formula; system; functional; remark; result
reaction SiHBr* → SiH* + Br* on Si-terminated ZrSi2(021) (axes c < a < b); -; harmonic transition-state theory on r2SCAN+rVV10//rev-vdW-DF2; the same calculation in rev-vdW-DF2 missed its lab check on barriers; "log10 k_fwd (s⁻¹) at 200 °C 9.2; log10 k_fwd (s⁻¹) at 300 °C 9.7; log10 k_fwd (s⁻¹) at 400 °C 10.2; log10 of the reverse reaction rate per site in s⁻¹ at unit coverages and 300 °C 1.4"
pair of neutral Al and W atoms in vacuum; lowest state found, E(AB) − E(A) − E(B); scalar-relativistic PBE0; not checked against measurements; "interaction energy at a separation of 0.6 Å 755.0 eV; interaction energy at a separation of 0.7 Å 443.3 eV; interaction energy at a separation of 0.8 Å 276.8 eV"
parallel bilayer of HfS2 on ZrS2 in AbC CaB stacking; stacking sequence read from the bottom up, capital letters denote anions, lattice-matched by strain; optB86b-vdW; not checked against measurements; electrostatic potential step Δφ across the slab (vacuum above minus below) 38.7 mV
SnO2 (P42/mnm) with F on 3.12% of the O sites (1.7×10²¹ cm⁻³); periodic array of neutral dopants, at the undoped r2SCAN lattice, no spin-orbit coupling; HSE06 on r2SCAN geometries; not checked against measurements; "doped-to-undoped band velocity ratio at the Fermi surface, corrected for supercell band folding 1.02; Bloch spectral weight of the unfolded band at the Fermi level EF 98 %; F character of the band at the Fermi surface 1.0 %; contribution of the replaced host atom to the band at the Fermi surface before doping 1.5 %"